Task: estimate the DD-RSH-CAM result for TaCoSi [F-43m, cubic].
Answer: theoretical bandgap energy 1.45 eV